Relaxed structures from a DFT study of Al(C2H5)(MeCp) adsorbed on Al-terminated D023-ZrAl3(110)

They can include metastable forms and reference structures, such as a clean host or a free molecule. Learned potentials proposed many of the starting structures, and made any amorphous part.

A slab (Al67C8H12Zr18), relaxed in rev-vdW-DF2 with the first 48 atoms held:
105
Lattice="12.1265 0 0 -0.2084 12.1247 0 0 0 27.5" pbc="T T F"
Al 6.063 0 6
Al 0.993 1.01 6
Al 8.05 2.021 6
Al 2.979 3.031 6
Al 10.036 4.042 6
Al 4.966 5.052 6
Al -0.104 6.062 6
Al 6.952 7.073 6
Al 1.882 8.083 6
Al 8.938 9.094 6
Al 3.869 10.104 6
Al 10.925 11.114 6
Al 3.529 0.505 7.417
Zr 10.662 1.439 7.417
Zr 5.437 2.602 7.417
Al 0.444 3.537 7.417
Al 7.502 4.546 7.417
Zr 2.508 5.481 7.417
Zr 9.41 6.644 7.417
Al 4.416 7.579 7.417
Al 11.474 8.588 7.417
Zr 6.481 9.523 7.417
Zr 1.256 10.685 7.417
Al 8.389 11.62 7.417
Al 6.063 0 8.834
Al 0.993 1.01 8.834
Al 8.05 2.021 8.834
Al 2.979 3.031 8.834
Al 10.036 4.042 8.834
Al 4.966 5.052 8.834
Al -0.104 6.062 8.834
Al 6.952 7.073 8.834
Al 1.882 8.083 8.834
Al 8.938 9.094 8.834
Al 3.869 10.104 8.834
Al 10.925 11.114 8.834
Zr 3.451 0.581 10.25
Al 10.584 1.516 10.25
Al 5.515 2.525 10.25
Zr 0.522 3.46 10.25
Zr 7.423 4.623 10.25
Al 2.43 5.558 10.25
Al 9.488 6.567 10.25
Zr 4.495 7.502 10.25
Zr 11.396 8.665 10.25
Al 6.403 9.599 10.25
Al 1.334 10.608 10.25
Zr 8.467 11.543 10.25
Al 3.874 10.114 11.548
Al 8.045 2.017 11.588
Al 10.036 4.044 11.584
Al 12.02 6.059 11.588
Al 1.891 8.077 11.575
Al 5.854 12.115 11.606
Al 1.014 1.031 11.722
Al 2.968 3.016 11.728
Al 4.977 5.057 11.726
Al 6.926 7.058 11.724
Al 8.945 9.105 11.702
Al 10.922 11.117 11.688
Zr 10.657 1.463 13.04
Zr 9.397 6.644 13.036
Zr 1.271 10.671 13.033
Zr 5.447 2.582 13.065
Zr 2.49 5.482 13.05
Zr 6.487 9.513 13.13
Al 3.474 0.558 13.431
Al 0.505 3.477 13.405
Al 7.437 4.592 13.411
Al 4.443 7.504 13.362
Al 11.389 8.656 13.393
Al 8.488 11.551 13.383
Al 8.06 2.02 14.242
Al 10.034 4.056 14.237
Al 11.996 6.061 14.236
Al 1.836 8.064 14.214
Al 3.793 10.087 14.191
Al 6.095 0.012 14.264
Al 1.003 1.023 14.547
Al 10.96 11.141 14.462
Al 2.963 3.02 14.557
Al 4.965 5.058 14.553
Al 6.946 7.026 14.591
Al 8.977 9.071 14.62
Al 5.92 9.431 15.87
H 3.333 10.151 16.395
H 8.981 11.729 16.59
H 8.974 6.564 16.827
H 10.3 8.907 16.79
H 3.414 7.647 16.927
C 9.217 8.8 16.889
C 4.195 9.694 16.932
C 8.544 7.536 17.059
C 8.357 9.824 17.387
C 7.27 7.778 17.561
C 3.68 8.438 17.649
C 8.692 11.267 17.552
C 7.127 9.212 17.743
H 4.459 10.488 17.659
H 6.529 7.024 17.823
H 7.843 11.834 17.959
H 9.549 11.395 18.233
H 4.437 8.013 18.326
H 2.782 8.643 18.256
H 6.393 9.686 18.395

A slab (Al67C8H12Zr18), relaxed in rev-vdW-DF2 with the first 48 atoms held:
105
Lattice="12.1265 0 0 -0.2084 12.1247 0 0 0 27.5" pbc="T T F"
Al 6.063 0 6
Al 0.993 1.01 6
Al 8.05 2.021 6
Al 2.979 3.031 6
Al 10.036 4.042 6
Al 4.966 5.052 6
Al -0.104 6.062 6
Al 6.952 7.073 6
Al 1.882 8.083 6
Al 8.938 9.094 6
Al 3.869 10.104 6
Al 10.925 11.114 6
Al 3.529 0.505 7.417
Zr 10.662 1.439 7.417
Zr 5.437 2.602 7.417
Al 0.444 3.537 7.417
Al 7.502 4.546 7.417
Zr 2.508 5.481 7.417
Zr 9.41 6.644 7.417
Al 4.416 7.579 7.417
Al 11.474 8.588 7.417
Zr 6.481 9.523 7.417
Zr 1.256 10.685 7.417
Al 8.389 11.62 7.417
Al 6.063 0 8.834
Al 0.993 1.01 8.834
Al 8.05 2.021 8.834
Al 2.979 3.031 8.834
Al 10.036 4.042 8.834
Al 4.966 5.052 8.834
Al -0.104 6.062 8.834
Al 6.952 7.073 8.834
Al 1.882 8.083 8.834
Al 8.938 9.094 8.834
Al 3.869 10.104 8.834
Al 10.925 11.114 8.834
Zr 3.451 0.581 10.25
Al 10.584 1.516 10.25
Al 5.515 2.525 10.25
Zr 0.522 3.46 10.25
Zr 7.423 4.623 10.25
Al 2.43 5.558 10.25
Al 9.488 6.567 10.25
Zr 4.495 7.502 10.25
Zr 11.396 8.665 10.25
Al 6.403 9.599 10.25
Al 1.334 10.608 10.25
Zr 8.467 11.543 10.25
Al 8.051 2.021 11.585
Al 10.035 4.042 11.589
Al 12.016 6.076 11.572
Al 1.887 8.094 11.556
Al 3.858 10.096 11.6
Al 5.848 12.118 11.587
Al 1.008 1.014 11.712
Al 2.982 3.029 11.688
Al 4.988 5.071 11.722
Al 6.938 7.06 11.726
Al 8.945 9.105 11.723
Al 10.912 11.09 11.728
Zr 10.66 1.435 13.035
Zr 5.46 2.593 13.04
Zr 2.496 5.5 13.037
Zr 9.411 6.627 13.051
Zr 6.462 9.529 13.059
Zr 1.234 10.676 13.15
Al 11.396 8.609 13.315
Al 3.442 0.595 13.414
Al 0.52 3.449 13.405
Al 7.441 4.605 13.403
Al 4.485 7.519 13.412
Al 8.422 11.564 13.384
Al 6.062 0.007 14.239
Al 8.062 2.021 14.238
Al 10.039 4.02 14.237
Al 12.011 6.023 14.213
Al 1.899 8.026 14.178
Al 3.886 10.13 14.256
Al 3.014 3.072 14.458
Al 4.982 5.062 14.547
Al 8.949 9.095 14.549
Al 0.955 1.042 14.649
Al 6.943 7.055 14.557
Al 10.828 11.143 14.575
Al 0.756 9.938 15.91
H 3.743 0.936 16.456
H -0.097 7.557 16.576
H 1.002 2.348 16.829
C 0.852 1.267 16.899
H 2.391 7.215 16.868
H 10.733 1.126 16.965
C 11.697 0.655 17.146
C 0.504 8.323 17.101
C 1.863 0.351 17.337
C 3.325 0.618 17.429
C 11.701 11.494 17.631
C 1.786 7.689 17.66
C 1.009 11.283 17.726
H 3.667 11.852 17.762
H -0.132 8.667 17.938
H 10.929 10.791 17.939
H 3.53 1.435 18.14
H 2.44 8.431 18.151
H 1.497 10.503 18.313
H 1.57 6.907 18.407

A slab (Al67C8H12Zr18), relaxed in rev-vdW-DF2 with the first 48 atoms held:
105
Lattice="12.1265 0 0 -0.2084 12.1247 0 0 0 27.5" pbc="T T F"
Al 6.063 0 6
Al 0.993 1.01 6
Al 8.05 2.021 6
Al 2.979 3.031 6
Al 10.036 4.042 6
Al 4.966 5.052 6
Al -0.104 6.062 6
Al 6.952 7.073 6
Al 1.882 8.083 6
Al 8.938 9.094 6
Al 3.869 10.104 6
Al 10.925 11.114 6
Al 3.529 0.505 7.417
Zr 10.662 1.439 7.417
Zr 5.437 2.602 7.417
Al 0.444 3.537 7.417
Al 7.502 4.546 7.417
Zr 2.508 5.481 7.417
Zr 9.41 6.644 7.417
Al 4.416 7.579 7.417
Al 11.474 8.588 7.417
Zr 6.481 9.523 7.417
Zr 1.256 10.685 7.417
Al 8.389 11.62 7.417
Al 6.063 0 8.834
Al 0.993 1.01 8.834
Al 8.05 2.021 8.834
Al 2.979 3.031 8.834
Al 10.036 4.042 8.834
Al 4.966 5.052 8.834
Al -0.104 6.062 8.834
Al 6.952 7.073 8.834
Al 1.882 8.083 8.834
Al 8.938 9.094 8.834
Al 3.869 10.104 8.834
Al 10.925 11.114 8.834
Zr 3.451 0.581 10.25
Al 10.584 1.516 10.25
Al 5.515 2.525 10.25
Zr 0.522 3.46 10.25
Zr 7.423 4.623 10.25
Al 2.43 5.558 10.25
Al 9.488 6.567 10.25
Zr 4.495 7.502 10.25
Zr 11.396 8.665 10.25
Al 6.403 9.599 10.25
Al 1.334 10.608 10.25
Zr 8.467 11.543 10.25
Al 8.051 2.026 11.587
Al 10.038 4.043 11.589
Al -0.101 6.059 11.591
Al 1.866 8.083 11.602
Al 3.867 10.115 11.594
Al 5.857 12.117 11.582
Al 1.007 1.032 11.722
Al 2.962 3.035 11.733
Al 4.979 5.066 11.733
Al 6.939 7.06 11.719
Al 8.932 9.103 11.716
Al 10.913 11.109 11.712
Zr 10.654 1.456 13.048
Al 4.379 7.625 12.974
Zr 1.261 10.689 13.047
Zr 5.445 2.593 13.053
Zr 2.511 5.522 13.114
Zr 9.402 6.638 13.053
Zr 6.451 9.51 13.099
Al 3.461 0.584 13.395
Al 0.507 3.5 13.411
Al 7.447 4.59 13.358
Al 11.346 8.704 13.382
Al 8.504 11.49 13.505
Al 6.072 0.011 14.226
Al 8.059 1.998 14.237
Al 10.029 4.038 14.238
Al 11.987 6.088 14.243
Al 1.82 8.139 14.273
Al 3.827 10.15 14.26
Al 1.008 1.046 14.518
Al 2.974 3.006 14.553
Al 5.002 4.979 14.6
Al 6.958 7.014 14.557
Al 8.909 9.019 14.693
Al 10.979 11.17 14.665
Al 4.438 7.424 15.52
H 11.352 8.785 16.661
H 6.418 10.227 16.7
C 10.56 9.523 16.782
C 9.168 9.244 16.911
C 10.735 10.932 16.88
H 8.774 8.25 17.139
H 11.695 11.407 17.089
C 8.494 10.493 17.22
C 9.441 11.501 17.183
H 9.452 0.439 17.32
C 4.134 7.873 17.443
H 4.153 8.971 17.55
C 7.038 10.632 17.52
H 3.108 7.554 17.696
H 6.761 11.685 17.667
H 6.187 7.521 18.133
H 5.126 6.114 18.298
C 5.157 7.212 18.375
H 6.765 10.077 18.433
H 4.975 7.474 19.431

A slab (Al67C8H12Zr18), relaxed in rev-vdW-DF2 with the first 48 atoms held:
105
Lattice="12.1265 0 0 -0.2084 12.1247 0 0 0 27.5" pbc="T T F"
Al 6.063 0 6
Al 0.993 1.01 6
Al 8.05 2.021 6
Al 2.979 3.031 6
Al 10.036 4.042 6
Al 4.966 5.052 6
Al -0.104 6.062 6
Al 6.952 7.073 6
Al 1.882 8.083 6
Al 8.938 9.094 6
Al 3.869 10.104 6
Al 10.925 11.114 6
Al 3.529 0.505 7.417
Zr 10.662 1.439 7.417
Zr 5.437 2.602 7.417
Al 0.444 3.537 7.417
Al 7.502 4.546 7.417
Zr 2.508 5.481 7.417
Zr 9.41 6.644 7.417
Al 4.416 7.579 7.417
Al 11.474 8.588 7.417
Zr 6.481 9.523 7.417
Zr 1.256 10.685 7.417
Al 8.389 11.62 7.417
Al 6.063 0 8.834
Al 0.993 1.01 8.834
Al 8.05 2.021 8.834
Al 2.979 3.031 8.834
Al 10.036 4.042 8.834
Al 4.966 5.052 8.834
Al -0.104 6.062 8.834
Al 6.952 7.073 8.834
Al 1.882 8.083 8.834
Al 8.938 9.094 8.834
Al 3.869 10.104 8.834
Al 10.925 11.114 8.834
Zr 3.451 0.581 10.25
Al 10.584 1.516 10.25
Al 5.515 2.525 10.25
Zr 0.522 3.46 10.25
Zr 7.423 4.623 10.25
Al 2.43 5.558 10.25
Al 9.488 6.567 10.25
Zr 4.495 7.502 10.25
Zr 11.396 8.665 10.25
Al 6.403 9.599 10.25
Al 1.334 10.608 10.25
Zr 8.467 11.543 10.25
Al 6.066 0.007 11.591
Al 8.059 2.024 11.601
Al 10.025 4.035 11.554
Al -0.098 6.051 11.571
Al 1.885 8.085 11.589
Al 3.866 10.104 11.584
Al 1.009 1.036 11.735
Al 2.974 3.018 11.724
Al 4.981 5.064 11.727
Al 6.93 7.052 11.721
Al 8.933 9.093 11.679
Al 10.912 11.109 11.71
Zr 2.508 5.498 13.047
Zr 9.424 6.625 13.035
Zr 6.459 9.531 13.041
Zr 10.663 1.451 13.111
Zr 5.454 2.595 13.064
Zr 1.257 10.697 13.054
Al 0.517 3.509 13.342
Al 3.488 0.566 13.396
Al 7.444 4.6 13.431
Al 4.477 7.52 13.405
Al 11.396 8.679 13.406
Al 8.478 11.527 13.385
Al 10.049 4.105 14.195
Al -0.089 6.107 14.206
Al 1.88 8.101 14.237
Al 3.858 10.107 14.238
Al 5.863 12.118 14.246
Al 8.04 1.991 14.256
Al 8.901 9.048 14.44
Al 6.936 7.061 14.545
Al 1.043 1.018 14.572
Al 2.967 3.028 14.553
Al 4.974 5.07 14.555
Al 10.973 11.105 14.643
Al 10.803 1.978 15.915
H 0.565 4.62 16.513
H 10.149 4.489 16.619
H 1.663 10.875 16.748
H 11.041 9.717 16.777
H 8.677 11.044 16.763
C 10.908 10.792 16.927
C 10.78 3.677 17.039
C 9.647 11.452 17.045
C 0.019 4.273 17.407
C 11.917 11.652 17.482
C 10.076 0.61 17.577
C 1.229 11.3 17.67
C 11.497 0.719 17.859
H 9.294 1.277 17.94
H 0.676 3.535 17.897
H 2.033 0.054 17.956
H 10.234 3.387 17.957
H -0.072 5.134 18.09
H 11.982 1.54 18.386
H 1.343 10.54 18.461

A slab (Al67C8H12Zr18), relaxed in rev-vdW-DF2 with the first 48 atoms held:
105
Lattice="12.1265 0 0 -0.2084 12.1247 0 0 0 27.5" pbc="T T F"
Al 6.063 0 6
Al 0.993 1.01 6
Al 8.05 2.021 6
Al 2.979 3.031 6
Al 10.036 4.042 6
Al 4.966 5.052 6
Al -0.104 6.062 6
Al 6.952 7.073 6
Al 1.882 8.083 6
Al 8.938 9.094 6
Al 3.869 10.104 6
Al 10.925 11.114 6
Al 3.529 0.505 7.417
Zr 10.662 1.439 7.417
Zr 5.437 2.602 7.417
Al 0.444 3.537 7.417
Al 7.502 4.546 7.417
Zr 2.508 5.481 7.417
Zr 9.41 6.644 7.417
Al 4.416 7.579 7.417
Al 11.474 8.588 7.417
Zr 6.481 9.523 7.417
Zr 1.256 10.685 7.417
Al 8.389 11.62 7.417
Al 6.063 0 8.834
Al 0.993 1.01 8.834
Al 8.05 2.021 8.834
Al 2.979 3.031 8.834
Al 10.036 4.042 8.834
Al 4.966 5.052 8.834
Al -0.104 6.062 8.834
Al 6.952 7.073 8.834
Al 1.882 8.083 8.834
Al 8.938 9.094 8.834
Al 3.869 10.104 8.834
Al 10.925 11.114 8.834
Zr 3.451 0.581 10.25
Al 10.584 1.516 10.25
Al 5.515 2.525 10.25
Zr 0.522 3.46 10.25
Zr 7.423 4.623 10.25
Al 2.43 5.558 10.25
Al 9.488 6.567 10.25
Zr 4.495 7.502 10.25
Zr 11.396 8.665 10.25
Al 6.403 9.599 10.25
Al 1.334 10.608 10.25
Zr 8.467 11.543 10.25
Al 6.066 0.007 11.591
Al 8.06 2.024 11.602
Al 10.025 4.034 11.555
Al -0.098 6.051 11.572
Al 1.885 8.085 11.589
Al 3.866 10.104 11.584
Al 1.009 1.036 11.736
Al 2.974 3.018 11.723
Al 4.981 5.064 11.727
Al 6.93 7.051 11.721
Al 8.933 9.092 11.678
Al 10.912 11.108 11.71
Zr 2.508 5.497 13.047
Zr 9.424 6.624 13.035
Zr 6.459 9.531 13.041
Zr 10.665 1.45 13.112
Zr 5.455 2.594 13.064
Zr 1.257 10.695 13.053
Al 0.518 3.507 13.341
Al 3.489 0.564 13.395
Al 7.444 4.599 13.43
Al 4.477 7.52 13.405
Al 11.396 8.677 13.404
Al 8.479 11.526 13.386
Al 10.049 4.103 14.194
Al -0.089 6.105 14.208
Al 1.88 8.1 14.236
Al 3.859 10.106 14.237
Al 5.863 12.117 14.246
Al 8.041 1.99 14.258
Al 8.9 9.046 14.439
Al 6.936 7.06 14.544
Al 1.045 1.015 14.573
Al 2.969 3.026 14.551
Al 4.974 5.069 14.555
Al 10.975 11.101 14.643
Al 10.819 1.975 15.92
H 0.61 4.594 16.509
H 10.198 4.479 16.651
H 1.667 10.832 16.731
H 11.027 9.696 16.767
H 8.682 11.054 16.762
C 10.909 10.772 16.92
C 9.658 11.448 17.043
C 10.827 3.661 17.06
C 0.078 4.24 17.41
C -0.196 11.617 17.477
C 10.105 0.602 17.58
C 1.238 11.244 17.66
C 11.527 0.69 17.861
H 0.737 3.491 17.878
H 9.332 1.274 17.952
H 10.295 3.37 17.986
H 1.843 12.111 17.962
H 0.007 5.095 18.104
H 12.025 1.504 18.386
H 1.343 10.468 18.437
